With PET-MAD-S 1.6 (machine-learned potential), we obtain for an ordered CdS0.5Se0.5(110) slab (space group No. 123) (film thickness 8.3 Å) a surface formation energy of 0.33 J/m2.